Mo₂GaFeMg₂O₈ [#44] by r2SCAN+U -> magnetic moment per atom 0.0 Bohr magnetons per atom
Co₂TaZr(210) [#11], NSP calculation by PBEsol -> specific surface energy 2.2 J/m2